Simulation summary

[r²SCAN+rVV10] bare Ru(0001) surface, C atom (bonded to 2 H, O and C; one of 3 alike) of intact adsorbed (3-aminopropyl)triethoxysilane, θ = 0.63 nm⁻²: shortest C-H bond distance = 1.09 angstrom, C-H bond length (max) = 1.10 angstrom, length of the C–O bond = 1.45 angstrom, interatomic distance between bonded C atoms = 1.50 angstrom, perpendicular height above the outermost heavy atom of the adsorbate-free substrate = 3.0 angstrom
[r²SCAN+rVV10] clean TiN(100) surface, C atom (in C2H5; bonded to 3 H and C) of the adsorbed product of the step GaEt3 → GaEt2* + Et*, θ = 0.86 nm⁻² (remark: the product may have lower forms): shortest C-H bond distance = 1.09 angstrom, C-H bond length (max) = 1.11 angstrom, interatomic distance between bonded C atoms = 1.52 angstrom, perpendicular height above the outermost heavy atom of the adsorbate-free substrate = 2.7 angstrom
[r²SCAN+rVV10] Ir(111), with a quarter layer of O in fcc hollows (2×2), C atom (bonded to 3 H and B; one of 3 alike) of intact adsorbed BMe3, coverage 0.98 per nm²: shortest C-H bond distance = 1.09 angstrom, C-H bond length (max) = 1.10 angstrom, length of the C–B bond = 1.61 angstrom, perpendicular height above the outermost heavy atom of the adsorbate-free substrate = 2.0 angstrom
[r²SCAN+rVV10] amorphous Si3N4 with 4.3 NH2 and 4.3 NH per nm², C atom (in a molecule with no bond to the surface; bonded to 2 H, O and C) of intact adsorbed EtOH, coverage 0.86 per nm² (remark: one small patch, and a learned potential made the glass; the surface is metastable, as it has a lower form): shortest C-H bond distance = 1.09 angstrom, C-H bond length (max) = 1.10 angstrom, length of the C–O bond = 1.42 angstrom, interatomic distance between bonded C atoms = 1.52 angstrom, perpendicular height above the outermost heavy atom of the adsorbate-free substrate = 1.0 angstrom
[r²SCAN+rVV10] hydroxylated α-quartz SiO2(10-10) with 7.6 vicinal silanol groups per nm², C atom (bonded to 3 H and In; one of 3 alike) of intact adsorbed InMe3, θ = 0.76 nm⁻²: shortest C-H bond distance = 1.09 angstrom, C-H bond length (max) = 1.10 angstrom, length of the C–In bond = 2.19 angstrom, perpendicular height above the outermost heavy atom of the adsorbate-free substrate = 2.0 angstrom
[r²SCAN+rVV10] bare GaAs(110), C atom (bonded to 3 H and N; one of 6 alike) of intact adsorbed ZrCp(NMe2)3, coverage 0.74 per nm²: shortest C-H bond distance = 1.09 angstrom, C-H bond length (max) = 1.10 angstrom, length of the C–N bond = 1.44 angstrom, perpendicular height above the outermost heavy atom of the adsorbate-free substrate = 3.4 angstrom
[r²SCAN+rVV10] hydroxylated monoclinic HfO2(-111), with 2.3 terminal OH and 2.3 bridging OH per nm², C atom (bonded to 2 H, and to O and Hf of the surface) of intact adsorbed CH2, coverage 0.76 per nm² (remark: at best metastable, as a reacted form is lower; a bond of the surface opens): shortest C-H bond distance = 1.09 angstrom, C-H bond length (max) = 1.10 angstrom, adsorbate–surface C–O bond length = 1.48 angstrom, adsorbate–surface C–Hf bond length = 2.26 angstrom, perpendicular height above the outermost heavy atom of the adsorbate-free substrate = 0.0 angstrom
[r²SCAN+rVV10] Ta2O5 (amorphous, 4.7 surface OH per nm²), C atom (in C8H24N4Ta; bonded to 3 H and N; one of 8 alike) of the adsorbed product of the step O-H* + Ta(NMe2)5 → O-Ta(NMe2)4* + HNMe2, θ = 0.79 nm⁻² (remark: one small patch, and a learned potential made the glass; the surface is metastable, as it has a lower form; the product may have lower forms): shortest C-H bond distance = 1.09 angstrom, C-H bond length (max) = 1.10 angstrom, length of the C–N bond = 1.46 angstrom, perpendicular height above the outermost heavy atom of the adsorbate-free substrate = -0.1 angstrom
[r²SCAN+rVV10] hydroxylated anatase TiO2(001) surface (4.7 terminal OH/nm²), C atom (in C6H18N3O3Ti; bonded to 3 H and N; one of 5 alike) of the adsorbed product of the step O-Ti(NMe2)3* + O3 → O-Ti(NMe2)2(NMeCH2-OOOH)* (earlier: Ti(NMe2)4 binds at O-H and loses NMe2 as HNMe2), θ = 0.78 nm⁻² (remark: the real surface's full reconstruction is left out; the product may have lower forms): shortest C-H bond distance = 1.09 angstrom, C-H bond length (max) = 1.10 angstrom, length of the C–N bond = 1.45 angstrom, perpendicular height above the outermost heavy atom of the adsorbate-free substrate = 3.6 angstrom
[r²SCAN+rVV10] (2×1)-reconstructed Si(100) surface with each dimer atom capped by one Cl, C atom (in CH2O; bonded to 2 H and O, and to Si of the surface) of reacted HCHO (inserted into a surface Si-Si bond), θ = 0.85 nm⁻² (remark: other products may be lower): shortest C-H bond distance = 1.09 angstrom, C-H bond length (max) = 1.10 angstrom, length of the C–O bond = 1.43 angstrom, adsorbate–surface C–Si bond length = 1.88 angstrom, perpendicular height above the outermost heavy atom of the adsorbate-free substrate = -0.5 angstrom
[r²SCAN+rVV10] bare Ni(111) surface, C atom (in C2H5; bonded to 3 H and C) of the adsorbed product of the step ZnEt2 → ZnEt* + Et*, θ = 1.20 nm⁻² (remark: the product may have lower forms): shortest C-H bond distance = 1.09 angstrom, C-H bond length (max) = 1.10 angstrom, interatomic distance between bonded C atoms = 1.54 angstrom, perpendicular height above the outermost heavy atom of the adsorbate-free substrate = 2.8 angstrom
[r²SCAN+rVV10] Mo(110) with one threefold-site O atom per two top-layer Mo atoms (2×1 periodicity), C atom (in CH3; bonded to 3 H, and to 2 Mo of the surface) of reacted Hf(MeCp)2Me(OMe) (split into C13H17HfO (on Mo and O) and CH3 (on Mo)), θ = 0.55 nm⁻² (remark: other products may be lower): shortest C-H bond distance = 1.09 angstrom, C-H bond length (max) = 1.10 angstrom, shortest C–Mo_surf bond distance = 2.25 angstrom, d_max(C–Mo) to the surface = 2.46 angstrom, perpendicular height above the outermost heavy atom of the adsorbate-free substrate = 0.9 angstrom
[r²SCAN+rVV10] unpassivated germanium (100) in the p(2×2) tilted-dimer structure, C atom (in C4H10Ga; bonded to 2 H, C and Ga; one of 2 alike) of reacted GaEt3 (split into C4H10Ga (on Ge) and C2H5 (on Ge)), θ = 0.78 nm⁻² (remark: other products may be lower): shortest C-H bond distance = 1.09 angstrom, C-H bond length (max) = 1.10 angstrom, interatomic distance between bonded C atoms = 1.52 angstrom, length of the C–Ga bond = 1.98 angstrom, perpendicular height above the outermost heavy atom of the adsorbate-free substrate = 1.6 angstrom
[r²SCAN+rVV10] bare W(110) surface, C atom (bonded to 3 H and Ga, and to W of the surface; one of 2 alike) of intact adsorbed GaMe3, θ = 0.88 nm⁻² (remark: at best metastable, as a reacted form is lower): shortest C-H bond distance = 1.09 angstrom, C-H bond length (max) = 1.12 angstrom, length of the C–Ga bond = 2.06 angstrom, adsorbate–surface C–W bond length = 2.53 angstrom, perpendicular height above the outermost heavy atom of the adsorbate-free substrate = 2.6 angstrom
[r²SCAN+rVV10] hydroxylated w-ZnO(0001) with a bridging OH coverage of 5.6 nm⁻², C atom (in C5H14NOSn; bonded to 3 H and N; one of 2 alike) of the adsorbed product of the step O-Sn(iPr)(NMe2)2* + H2O → O-Sn(iPr)(NMe2)(OH)* + HNMe2 (earlier: Sn(iPr)(NMe2)3 binds at O-H and loses NMe2 as HNMe2), θ = 0.92 nm⁻² (remark: the slab has an unscreened polarization field; the product may have lower forms): shortest C-H bond distance = 1.09 angstrom, C-H bond length (max) = 1.10 angstrom, length of the C–N bond = 1.47 angstrom, perpendicular height above the outermost heavy atom of the adsorbate-free substrate = 1.6 angstrom